gaseous HfF4(SMe2), name: (dimethyl sulfide)tetrafluorohafnium | ωB97M-V//ωB97X-D3(BJ) | S 3p character of the added electron's orbital in the dissociated anion 75 % | C 2p character of the added electron's orbital in the dissociated anion 15 % | RMS orbital radius r_rms of the additional electron in the fragmented negative ion 2.0 Å